First-principles data

In2GaSeS3 (P3m1) by DFT (LDA) → electronic DOS in a window of about ±0.4 eV centered on the Fermi energy 0.387 states/eV per atom